According to HSE06+D3, TaOI2 (space group C2/m, no. 12) has a mean distance from Ta to its 2 nearest neighbours of 1.932 Å.